Simulation summary

We ran HSE on Be on Al's site next to Sc on Al's site in wurtzite AlN in P63mc (charge 0, spin 1/2, about C1 symmetry, nucleus: Sc with 4 N at 2.04 to 2.08 Å, part of the defect, 3.78 Å from the atom with the most spin) (remark: transition-metal guests' couplings missed their lab check) and found that its A(⁴⁵Sc) principal value of smallest magnitude is -0.61 MHz, its eigenvalue of the hyperfine matrix A(⁴⁵Sc) with the middle absolute value is 0.65 MHz, its ⁴⁵Sc A-tensor principal component of largest magnitude is -0.67 MHz and its ⁴⁵Sc contact hyperfine coupling due to core spin polarization is 0.08 MHz.

When Sc on Si's site in Si2N2O in Cmc21 (charge 0, spin 1/2, about C1 symmetry, nucleus: Sc with 1 O at 1.87 Å and 4 N at 1.98 to 2.86 Å, part of the defect, 2.19 Å from the atom with the most spin) is calculated with HSE (remark: transition-metal guests' couplings missed their lab check), the A(⁴⁵Sc) principal value of smallest magnitude is -20.9 MHz, the eigenvalue of the hyperfine matrix A(⁴⁵Sc) with the middle absolute value is -22.2 MHz, the ⁴⁵Sc A-tensor principal component of largest magnitude is -23.5 MHz and the ⁴⁵Sc contact hyperfine coupling due to core spin polarization is 1.30 MHz.